Computed values

| Crystal | System | Functional | Remark | Result |
|---|---|---|---|---|
| gaseous Rh(C4H6) | name: (butadiene)rhodium | binary-encounter-Bethe (BEB) theory on Hartree-Fock orbitals with an ωB97M-V threshold | not checked against measurements; Hartree-Fock's electronic state may differ from DFT's | ⟨σ_ion v⟩ for Maxwellian electrons at kT_e = 2 eV 1.2e-15 m³/s; ⟨σ_ion v⟩ for Maxwellian electrons at kT_e = 3 eV 6.2e-15 m³/s; ⟨σ_ion v⟩ for Maxwellian electrons at kT_e = 5 eV 2.9e-14 m³/s; ⟨σ_ion v⟩ for Maxwellian electrons at kT_e = 10 eV 1.3e-13 m³/s |
| the reaction cyclo[CH2CH2CH2CH2CH2]* → cyclo[CH2CH2CH2CH2CH]* + H* on N/Ti-terminated TiN(100) | - | r2SCAN+rVV10//rev-vdW-DF2 | the same calculation in rev-vdW-DF2 missed its lab check | activation barrier relative to the adsorbed reactant 1.34 eV; transition-state level on the energy profile, with the gas-phase reactant as zero 0.80 eV |
| clean Cu(111) | reaction MoF6 → MoF5* + F*, 0.88 nm² cell | r2SCAN+rVV10 | - | q_Bader of the reacting Cu atom at the transition state 0.23 e; q_Bader of the reacting Mo atom at the transition state 2.34 e; q_Bader of the reacting F atom at the transition state -0.71 e |
| Sr + Te system (two neutral atoms in free space) | lowest electronic state found | scalar-relativistic r2SCAN | - | energy of the next electron configuration found above the lowest at 1.4 Å separation 0.52 eV; energy of the next electron configuration found above the lowest at 1.5 Å separation 0.04 eV; energy of the next electron configuration found above the lowest at 1.6 Å separation 0.51 eV; energy of the next electron configuration found above the lowest at 1.8 Å separation 0.37 eV; energy of the next electron configuration found above the lowest at 2 Å separation 0.96 eV |
| hydrogenated amorphous carbon (a-C:H) with 36% H (modelled as C96H54) | one HCl molecule, at one cell's lowest site, centred 2.36 Å from the nearest atom of the undisturbed glass, closest contact H to H 2.07 Å | r2SCAN on r2SCAN+rVV10 geometries | not checked against measurements; the glass is a bond-switching model; for the intact gas, which may also react with the glass | gas insertion energy E_ins (w.r.t. the free gas, negative for binding) 0.48 eV |
| silicon-I | B-In pair (B_Si–In_Si), charge -1, spin 1/2, about C3v symmetry, nucleus: Si with 4 Si at 2.36 Å, 5.69 Å from the atom with the most spin, mean of 3 alike | HSE06 hybrid DFT | the isotropic part lacks core polarization | weakest principal silicon-29 hyperfine coupling -4.49 MHz; intermediate-magnitude principal value of the ²⁹Si hyperfine tensor -4.80 MHz; largest-magnitude principal component of A(²⁹Si) -10.1 MHz |
| zinc-blende GeSi | Al interstitial defect (Al_i), ordered model, charge +1 | HSE06 hybrid DFT | from a small supercell, whose images affect the defect strongly | isotropic on-site force constant of Al 7.4 eV/Å² |
| low-density a-InGaZnO4 (ρ = 4.75 g/cm³) | O atom (bonded to 3 In; 3.38 Å from the defect) at an O vacancy holding one H (charge -1; as H on metal; the missing O was bonded to 2 In and 1 Zn; nearest metals In at 1.4 Å, In at 2.4 Å, Zn at 2.6 Å, Ga at 3.1 Å and In at 3.7 Å) | r2SCAN meta-GGA | not checked against measurements; a learned potential made the glass; metals trap two of the electrons, and in HSE06 such forms are almost never as stable as charge +1; without the cell's charged background, about 0.2 eV higher per unit of positive charge; with the core hole its sign may differ | O 1s BE shift (initial state only) vs. mean O BE of the defect-free film -0.06 eV; O 1s binding energy shift in the initial-state approximation, relative to the same atom without the defect -0.09 eV |
| OH-terminated α-cristobalite SiO2(101) bearing 4.9 single Si–OH groups per square nanometer | N atom (in a molecule with no bond to the surface; bonded to 2 C and Hf; accepting an H bond from O; one of 4 alike) of intact adsorbed Hf(NEt2)4, coverage 0.61 per nm² | r2SCAN ΔSCF on r2SCAN+rVV10 geometries | not checked against measurements; at best metastable, as a reacted form is lower | core-level N 1s binding-energy shift (relative to N bonded to 2 C and Hf in gaseous Hf(NEt2)4) 0.32 eV; initial-state part of the N 1s shift (relative to N bonded to 2 C and Hf in gaseous Hf(NEt2)4) 0.92 eV; final-state (screening) part of the N 1s shift (relative to N bonded to 2 C and Hf in gaseous Hf(NEt2)4) -0.60 eV |
| cubic aluminum phosphide | H interstitial defect (H_i), charge +1 | HSE06 hybrid DFT | rough, as an atom is too loosely held to be harmonic | minimum principal value of the onsite force-constant tensor Φ_ii of the hydrogen atom 0.4 eV/Å²; H self-force constant in the principal direction of intermediate stiffness 0.7 eV/Å²; on-site force constant of H along the stiffest direction 20.8 eV/Å² |
| gaseous Mo(C2H4)(CO)5 | name: pentacarbonyl(ethylene)molybdenum | B2GP-PLYP-D3(BJ)//ωB97X-D3(BJ) | not checked against measurements | ionisation energy (vertical) 8.17 eV; IE_ad 7.97 eV; adiabatic electron affinity for forming the anion as weakly bound fragments 0.77 eV; VDE of the anionic complex of weakly interacting fragments 2.06 eV |
| amorphous In-Zn oxide (In:Zn = 1:5) | O atom (bonded to 1 In and 3 Zn; 2.88 Å from the defect) at interstitial H (charge +1; as a hydroxyl; nearest metals Zn at 2.5 Å, Zn at 2.5 Å, Zn at 2.5 Å, Zn at 2.6 Å and Zn at 2.7 Å) | r2SCAN meta-GGA | not checked against measurements; a learned potential made the glass; without the cell's charged background, about 0.2 eV higher per unit of positive charge; with the core hole its sign may differ | O 1s BE shift (initial state only) vs. mean O BE of the defect-free film -0.29 eV; O 1s binding energy shift in the initial-state approximation, relative to the same atom without the defect 0.27 eV |